Calculations on Bi3Te2S (P-3m1) with HSEsol yield a calculated gap between the highest occupied and lowest unoccupied levels of 0.039 eV.

With HSE03+SOC, we obtain for a (10-10)-oriented slab of Nb2Co3Sn (about 9 Å thick (on the ordered crystal's own axes), with Pt for the outermost Co) a calculated electronic band gap of 0.00 eV.